Calculated properties

RPBE//r2SCAN+rVV10 run on HfF4(-111), reaction Hf* + 4 F* + 3 Hacac(g) → Hf vacancy + HfF(acac)3(g) + 3 HF(g) at a top Hf atom (originally bonded to 6 F), cell area 1.78 nm² (remark: r2SCAN+rVV10 missed its lab check on which materials etch) finished: overall reaction energy, normalized per atom removed = 2.14 eV
r2SCAN meta-GGA run on magnesium aluminum oxide (MgAl2O4) in Fd-3m, cubic, cleavage along the (111) plane, spinel, cleaved between planes separated by 0.58 Å, Mg-terminated on one side and Al-terminated on the other finished: decohesion energy without relaxation at a separation of 0.15 Å beyond the equilibrium interplanar spacing = 0.219 J/m², decohesion energy without relaxation at a separation of 0.3 Å beyond the equilibrium interplanar spacing = 0.738 J/m², decohesion energy without relaxation at a separation of 0.45 Å beyond the equilibrium interplanar spacing = 1.408 J/m², decohesion energy without relaxation at a separation of 0.6 Å beyond the equilibrium interplanar spacing = 2.137 J/m², decohesion energy without relaxation at a separation of 0.8 Å beyond the equilibrium interplanar spacing = 3.111 J/m², decohesion energy without relaxation at a separation of 1.05 Å beyond the equilibrium interplanar spacing = 4.232 J/m²
HSE06 hybrid DFT run on hafnon (HfSiO4), substitutional Ba impurity at the Hf site (BaHf) (remark: this charge state isn't settled) finished: minimum Ba–O interatomic distance in charge state +2 = 2.39 Å, off-centre displacement of the Ba atom at charge +2 = 0.45 Å, minimum Ba–O interatomic distance in charge state 0 = 2.32 Å, off-centre displacement of the Ba atom at charge 0 = 0.01 Å, minimum Ba–O interatomic distance in charge state -1 = 2.33 Å, off-centre displacement of the Ba atom at charge -1 = 0.02 Å
r2SCAN meta-GGA run on polar orthorhombic (Pca21) ZrO2 with Al on 6.25% of the cation sites and W on 3.12% of the cation sites, zero external stress, single Zr29Al2WO64 SQS cell, concerted ferroelectric switching via tetragonal geometry (remark: the same calculation in r2SCAN+rVV10 missed its lab check; the tetragonal structure is distorted; real films switch at far lower fields) finished: ideal coercive field from the steepest point of the switching energy profile, forward = 10.8 MV/cm, intrinsic switching field from the maximum slope of the energy path, backward = 5.1 MV/cm
HSE06 hybrid DFT run on indium gallium zinc oxide (InGaZnO4) in P2/m, monoclinic, substitutional Re impurity at the Ga site (ReGa), Ga and Zn ordered in rows, charge +1, spin 3/2, about C1 symmetry, nucleus: O with 1 Re at 1.93 Å and 2 Zn at 1.98 to 2.07 Å, 1.93 Å from the atom with the most spin finished: ¹⁷O principal hyperfine coupling constant (smallest in magnitude) = 1.70 MHz, principal component of A(¹⁷O) with the second-largest magnitude = -10.9 MHz, ¹⁷O HFC principal value Aii (greatest in magnitude) = -17.8 MHz, core spin-polarisation contribution to A_iso(¹⁷O) = 4.91 MHz
ωB97M-V with measured sublimation enthalpies run on reaction Pt(MeCp)(CH3)3(g) + 4 chd(g) → Pt(s) + MeCpH(g) + 4 C6H6(g) + 2 H2(g) + 3 CH4(g), MeCpH: 1-methylcyclopentadiene, chd: 1,3-cyclohexadiene (remark: this method missed its lab check) finished: ΔH(298 K) of reaction = -4.68 eV
rev-vdW-DF2 run on interstitial Cl atom in the subsurface layers of the Al/Co-terminated CoAl(110) slab, 1.5 Cl atoms/nm², lowest-energy site 2.15–4.3 Å below the surface (remark: this method missed its lab check on pure metals; magnetic, but relaxed without spin) finished: ΔE_abs = E(host + Cl) + ½ E(H2, gas) − E(host) − E(HCl, gas) = 6.72 eV, energy relative to the Cl adatom = 8.25 eV
r2SCAN meta-GGA run on a-In-Zn-O (cation ratio In:Zn = 1:2), O atom (bonded to 1 In and 3 Zn; 2.66 Å from the defect) at an O vacancy holding one H (charge +1; as H on metal; the missing O was bonded to 1 In and 3 Zn; nearest metals Zn at 1.7 Å, In at 1.9 Å, Zn at 2.2 Å, Zn at 2.7 Å and In at 3.3 Å) (remark: not checked against measurements; a learned potential made the glass; without the cell's charged background, about 0.2 eV higher per unit of positive charge; with the core hole its sign may differ) finished: O 1s XPS binding energy shift (initial-state approximation) referenced to the mean of all O sites in the defect-free film = 0.28 eV, initial-state ΔBE(O 1s) vs. the same atom without the defect = -0.19 eV
harmonic transition-state theory on optB88-vdW//rev-vdW-DF2 run on the reaction CH3NC(CH3)NCH* → CH2NC(CH3)NCH* + H* on Al/Ru-terminated RuAl(110) (remark: the same calculation in rev-vdW-DF2 missed its lab check on barriers) finished: 200 °C forward rate constant, log10(k/s⁻¹) = 5.3, 300 °C forward rate constant, log10(k/s⁻¹) = 6.5, 400 °C forward rate constant, log10(k/s⁻¹) = 7.4, log10(k_rev/s⁻¹) at 300 °C, per site at unit coverages = 6.5
B3LYP-D4/C-PCM run on first intermediate in the aqueous cleavage of the Si-Si bond of SiF3-SiH2CH3 (a cluster model of carbon-doped silicon) by HF2⁻, 3 further explicit waters, etchant at 1 mol/L, associative path; at this point: adduct finished: Si-Si bond distance (bond to the leaving group) = 2.346 Å
r2SCAN ΔSCF run on amorphous InGaZnO_x (In/Ga/Zn molar ratio 1/4/1), O atom (neighbours Ga at 1.81 Å (which has 4 O), Zn at 1.98 Å (4 O), In at 2.08 Å (5 O)), melt-quench model no. 4, without defects (remark: not checked against measurements; a learned potential made the glass) finished: ΔBE(O 1s) relative to the O mean in the defect-free film = -0.10 eV
r2SCAN meta-GGA run on 4H-SiC (P63mc) with Ti on 6.25% of the C sites (3.0×10²¹ cm⁻³), periodic array of neutral dopants, site beside 4 Si (quasi-cubic), at the undoped r2SCAN lattice, site symmetry m, no spin-orbit coupling (remark: not checked against measurements; the structure may be peculiar to so small a cell) finished: calculated mean energy of the lowest Ti d level in the gap (above the valence band edge) = 0.860 eV, calculated bottom of the lowest Ti d level in the gap (above the valence band edge) = 0.44 eV, calculated top of the lowest Ti d level in the gap (above the valence band edge) = 1.15 eV, filling of the lowest Ti d level in the gap = 100 %, share on Ti of the lowest Ti d level in the gap = 36 %
r2SCAN+rVV10 run on GaN(0001), with three F for every four top Ga atoms, ligand transfer F* + SiCl2(CH3)2 → Cl* + SiFCl(CH3)2, which hands Cl to a top Ga atom (originally bonded to 3 N and 3 F), 1.40 nm² cell (remark: not checked against measurements; other bonds change too; the polar slab has an unscreened field) finished: adsorption energy before reaction (negative if bound) = -1.42 eV, energy of the separated products relative to the separated reactants = -0.81 eV, energy of the adsorbed products relative to the separated reactants, before desorption = -2.15 eV, desorption energy of the product molecule = 1.33 eV
r2SCAN+rVV10 run on a free-standing (211) film of 5 cation layers cut from antipolar orthorhombic (Pbca) ZrO2, indexed on a 10.1 × 5.3 × 5.1 Å cell, at -3% biaxial strain, bare (remark: not checked against measurements; the k-mesh can miss a band edge) finished: two-surface average ionization energy (IE) = 7.00 eV, χ (mean of both faces) = 2.63 eV, calculated bandgap (counting any surface states) = 4.38 eV
r2SCAN on r2SCAN+rVV10 geometries run on clean hexagonal La2O3(0001), reacted SiCl4 (split into Cl3Si (on La and O) and Cl (on La)), adsorption density 0.83 nm⁻² (remark: other products may be lower) finished: vacuum level with the adsorbate relative to that of the adsorbate-free surface = 0.54 eV
optB88-vdW//rev-vdW-DF2 run on Cu(C2H5)* → Cu(C2H4)* + H* on Al/Cu-terminated η2-CuAl(001) (axes b < c < a) (remark: the same calculation in rev-vdW-DF2 missed its lab check; the barrier may be too low, as DFT didn't follow the whole path) finished: Ea from the adsorbed reactant = 1.04 eV
r2SCAN+rVV10 run on Be/Ti co-doped zinc-blende GaN (8.33% Be and 8.33% Ti, as fractions of cation sites), zero stress, one Ga40Be4Ti4N48 special quasirandom structure (SQS) finished: Bader charge of Ga (average) = 1.65 e, Bader charge of Ti (average) = 2.03 e, Bader charge of Be (average) = 1.73 e, Bader charge of N (average) = -1.69 e
rev-vdW-DF2 run on bare Ir(111), band of the wag of CH2 bonded to C and Ir (mixed with the rock of CH3 bonded to C; one mode per cell) at the reacting site before the step ZnEt* → Zn* + Et* (earlier: ZnEt2 dissociates at its bond to Et), 1.0 nm² cell (remark: not checked against measurements) finished: infrared intensity I⊥ (per cell, field perpendicular to the surface plane) = 8.3 km/mol
GGA-PBEsol run on Au in Fm-3m, Ga migration by the vacancy mechanism, path: the lowest for long-range travel, on Au's site, paired with a vacancy of Au finished: diffusion energy barrier = 0.47 eV
r2SCAN+rVV10 run on a free-standing (211) film of 5 cation layers cut from antipolar orthorhombic (Pbca) Hf0.5Zr0.5O2, indexed on a 10.0 × 5.2 × 5.1 Å cell, Hf and Zr in alternate planes, with 4 × (O replaced by 2 F) on each face per 90 Å² cell (remark: not checked against measurements) finished: tensile (+) or compressive (−) surface stress along the cell's 7.29 Å axis = 2.80 N/m, in-plane surface stress normal to the 7.29 Å lattice vector (positive = tensile) = 1.46 N/m, shear surface stress along the 7.29 Å cell edge (absolute value) = 0.96 N/m
r2SCAN+rVV10//rev-vdW-DF2 run on Mo(N(CH3)2) adsorbed on Si-terminated Mo3Si(110) precovered with 14.8 Si per nm², A = 1.35 nm² (remark: the same calculation in rev-vdW-DF2 missed its lab check on clean surfaces; the layer has a lower arrangement that the search missed) finished: formation energy referenced to solid Mo and gas-phase CH4, NH3 and H2 = 1.10 eV, weakening of adsorption relative to the clean surface (positive if weaker) = -0.86 eV
r2SCAN+rVV10 run on freestanding ZnO thin film with (0001) orientation and 7 cation layers derived from the wurtzite structure (P63mc), 2×2 cell of 36 Å², terminated by 2 OH⁻ (positive face) and 2 H⁺ (negative face), with 1 Zn replaced by Be in the middle layers (remark: not checked against measurements) finished: average change in bond vectors upon doping, cation layer 7 counted from the polarization-positive face = 0.02 Å
r2SCAN-D4//ωB97X-D3(BJ) run on the gas-phase dissociative ionization e⁻ + Te(OH)(OtBu) → Te(OH) + OtBu⁺ (rearranged) + 2 e⁻ (remark: not checked against measurements) finished: thermochemical threshold Eth(0 K) = 8.24 eV
rev-vdW-DF2 run on solid Co(C15H23Si2)2 (C15H23Si2 has SMILES C[Si](C)(C)c1cc([Si](C)(C)C)[c-]2ccccc12), molecular crystal, space group P21/c, Z = 4 in the primitive cell finished: ρ = 1.229 g/cc, length of the unique-axis lattice vector = 21.286 Å
B3LYP-D4/C-PCM run on third transition state in the aqueous cleavage of the Si-Si bond of Si(OH)3-SiH2PH2 (a cluster model of phosphorus-doped silicon) by OH⁻, 3 further explicit waters, etchant at 1 mol/L, associative path; at this point: H transfer finished: Si-Si bond distance (bond to the leaving group) = 4.049 Å, magnitude of the unstable-mode frequency = 1012 1/cm
r2SCAN+rVV10//rev-vdW-DF2 run on reaction 2 Ni(dmap)2(g) + 9/2 [AlH(CH3)2]2(g) → Ni2Al3(s) + 6 Al(CH3)3(g) + 4 CH3N(CH3)CH2C(CH3)O(g) + 13/2 H2(g), dmap: 1-dimethylamino-2-propoxide (remark: this method missed its lab check, putting depositions too far uphill) finished: electronic energy of reaction = 2.95 eV, Gibbs free energy of reaction at 200 °C and 1 bar partial pressure of each gas = -5.80 eV, Gibbs free energy of reaction at 300 °C and 1 bar partial pressure of each gas = -7.40 eV, Gibbs free energy of reaction at 400 °C and 1 bar partial pressure of each gas = -9.01 eV
binary-encounter-Bethe (BEB) theory on G0W0 levels//ωB97X-D3(BJ) run on gaseous AsHF, name: fluorohydridoarsenic (remark: not checked against measurements) finished: electron-impact total ionization cross section (TICS) at 70 eV = 5.19 Å², electron-impact total ionization cross section (TICS) at 100 eV = 5.10 Å², electron-impact total ionization cross section (TICS) at 200 eV = 4.13 Å², electron-impact total ionization cross section (TICS) at 500 eV = 2.48 Å², electron-impact total ionization cross section (TICS) at 1000 eV = 1.52 Å²
HSE06 hybrid DFT run on alpha-quartz SiO2 in P3221, S on O's site next to interstitial H, net spin 1 μB at charge 0 and 0 μB at charge -1, in a metastable form at charge -1 (remark: one charge is never the lowest (negative U); one vibration describes it poorly; such barriers missed their lab check, and real ones can be far lower) finished: classical electron trapping barrier from configuration-coordinate potential energy curves, defect charge 0 before capture = 0.03 eV, electron capture barrier from Marcus theory (initial charge state 0) = 0.03 eV
r2SCAN meta-GGA run on amorphous In-Ga-Zn oxide (In:Ga:Zn = 3:1:1), O atom (bonded to 1 In, 1 Ga and 1 Zn; 3.06 Å from the defect) at an O vacancy (charge 0; the missing O was bonded to 2 In and 1 Ga; nearest metals In at 1.6 Å, Ga at 1.7 Å, In at 2.2 Å, In at 3.1 Å and Zn at 3.5 Å) (remark: such values missed their lab check; a learned potential made the glass) finished: ¹⁷O quadrupolar coupling constant C_Q = 4.51 MHz, ηQ = 0.66
HSE06 on r2SCAN geometries run on single interstitial Ca atom in a-Zn2SiO4, Fermi energy at midgap (remark: not checked against measurements; a learned potential made the glass) finished: preferred charge state = 2 e
ωB97X-D3(BJ) run on the gas-phase protolysis BBr3 + PH3 → BBr2PH2 + HBr finished: length of the first reactant's boron–bromine bond undergoing reaction = 1.89 Å, Mayer bond order in reactant 1 of the B–Br bond involved in the reaction = 1.38, B Hirshfeld charge (first reactant) = 0.09 e, H–P bond length (reacting bond, second reactant) = 1.42 Å, Mayer bond order of the second reactant's reacting hydrogen–phosphorus bond = 0.98
LAK on r2SCAN geometries run on Ga2O3 (amorphous), Ga atom (bonded to 5 O; to 4 O without the defect; 3.78 Å from the defect) at an O vacancy holding two H (charge 0; as two H on metals; the missing O was bonded to 3 Ga; nearest metals Ga at 1.6 Å, Ga at 2.0 Å, Ga at 2.1 Å, Ga at 3.0 Å and Ga at 3.6 Å) (remark: such values missed their lab check; a learned potential made the glass) finished: ⁷¹Ga C_Q = -18.3 MHz